Calculated properties

1. monoclinic GaB2P3 (space group Cm, No. 8), Sn-for-P substitution (site 2 of 6), 1 of 12 replaced: r2SCAN meta-GGA substitutional energy 2.46 eV
2. orthorhombic Zn2CdS2Te (space group Imm2, No. 44), Cu-for-Zn substitution, with 25% copper: GGA-PBEsol (remark: doubtful) calculated width of the largest electronic gap close to EF 0.468 eV
3. rhombohedral Al3VZr2 (space group R-3m, No. 166), neutral antisite Zr on the vanadium sublattice, 24-atom cell, chemical potentials of the pure elements: HSE06 hybrid DFT (remark: doubtful: it includes the strain energy of another functional's geometry) energy of formation 0.64 eV
4. tetragonal FeZr3 (110) surface (space group P4/mmm, No. 123), 9.0-Å-thick slab: HSE06 hybrid DFT (remark: doubtful) largest on-site spin moment 2.417 μ_B
5. rhombohedral Y2GeCl2 (space group R-3m, No. 166), neutral H interstitial, 35-atom cell, chemical potentials of the pure elements: DFT-LDA (remark: doubtful: it includes the strain energy of another functional's geometry) energy of formation -0.07 eV
6. NbTa2P3, (10-10) slab, ~10 Å thick ({11-20} of the parent hexagonal lattice), outermost Ta replaced by Ti: mBEEF calculated band-gap energy 0.00 eV
7. monoclinic Al3In2Sc3N8 (space group P2/m, No. 10): HSE06 hybrid DFT calculated width of the largest electronic gap close to EF 2.693 eV, calculated HOMO-LUMO energy gap ΔEHL 2.693 eV
8. tetragonal Al2Zn2Ce (space group I4/mmm, No. 139): GGA-PBEsol (remark: doubtful: the average over energy may be far from the value at the Fermi level itself, and can even change the other way) density of states within about 0.2 eV of the Fermi energy 2.052 states/eV per atom
9. tetragonal Zn5Pd4Zr (110) surface (space group P4/mmm, No. 123), 4.3-Å-thick slab: HSE06 hybrid DFT (remark: doubtful) density of states within about 0.2 eV of the Fermi energy 0.471 states/eV per atom
10. tetragonal Nb5Se4 (space group I4/m, No. 87), Ga-for-Nb substitution (7-fold site), 1 of 15 replaced: r²SCAN+D3(BJ)-ATM substitutional energy 1.91 eV
11. TaNb3V2C3 (space group P3m1), neutral V vacancy (site 1 of 2), 36-atom cell: r2SCAN meta-GGA density of states within about 0.4 eV of the Fermi energy 0.495 states/eV per atom
12. PtPd3Cu3 (space group R-3), neutral Pd-on-Pt antisite, 28-atom cell: r2SCAN meta-GGA average outward breathing displacement of the defect's nearest neighbours 0.002 angstrom, largest displacement of a host atom 0.010 angstrom
13. tetragonal HgK2GeSe4 (100) surface (space group I-42m, No. 121), 15.9-Å-thick slab: GGA-PBEsol valence band maximum below the vacuum level 5.54 eV
14. MnAl6 (space group Cmcm): TASK density of states within about 0.4 eV of the Fermi energy 0.267 states/eV per atom
15. Al3CuNi, (11-20) slab, ca. 8 Å thick, outermost aluminum exchanged for magnesium: r2SCAN meta-GGA density of states within about 0.2 eV of the Fermi energy 0.435 states/eV per atom
16. Pd8AgZn2 (space group Immm): PET-OMat-S (machine-learned potential) lowest zone-centre optic mode frequency (negative when imaginary) 53.19 cm-1